DFT results

* α-cristobalite SiO2(101) surface with 4.9 single silanol groups per nm², loss peak (mostly the Si-O stretch of O bonded to Ge and Si) in the infrared difference spectrum (after less before, reacting groups only, field normal to the surface, 20 cm-1 line width) of the step Ge-O-H* + Hf(NMe2)4 → Ge-O-Hf(NMe2)3* + HNMe2 (earlier: GeCl4 binds at O-H and loses Cl as HCl, then H2O replaces the grafted group's Cl with OH, releasing HCl (three times)), 1.6 nm² cell: r2SCAN+rVV10 (remark: such values missed their lab check in r2SCAN+rVV10; the product may have lower forms) vibrational frequency in the harmonic approximation 1139 cm^-1